compound, symmetry, theory, bulk modulus K [GPa]
rhombohedral LuRhH6, "R-3m, No. 166", PBEsol, 90
V2Mn3Al, Cmmm, PET-OMat-S (machine-learned potential), 139
trigonal HfRuI6, "P-31m, No. 162", rev-vdW-DF2, 13
Pd4AuIn, C2/m, PET-OMAD-S (machine-learned potential), 167